Calculations on La2YMg6 in P6/mmm, No. 191 with r2SCAN yield a mean atomic volume of 28 A^3/atom.
With r2SCAN+rVV10, we obtain for HgGaAlTe2Se2 in C2 a mean atomic volume of 29 A^3/atom.
With r2SCAN, we obtain for TiRuGe in P-62m, No. 189 a mean atomic volume of 15 A^3/atom.
Calculations on SrAgZn in Pnma, No. 62 with r2SCAN yield a mean atomic volume of 24 A^3/atom.